Computed values

r²SCAN gives Bi2Pd7Pt2 (#44) a lightness (L*) of 84, a CIE 1976 a* coordinate of 1, a b* coordinate in CIELAB colour space of 3 and a chroma C* of 3. r²SCAN gives Al4Cu7Ga (#2) a lightness (L*) of 83, a CIE 1976 a* coordinate of -1, a b* coordinate in CIELAB colour space of -3 and a chroma C* of 3. r²SCAN predicts that AgInSc (#187) has a lightness (L*) of 77, a CIE 1976 a* coordinate of 3, a b* coordinate in CIELAB colour space of 11 and a chroma C* of 11. r²SCAN predicts that Al2C3N3Zr8 (#164) has a lightness (L*) of 80, a CIE 1976 a* coordinate of -2, a b* coordinate in CIELAB colour space of 8 and a chroma C* of 9.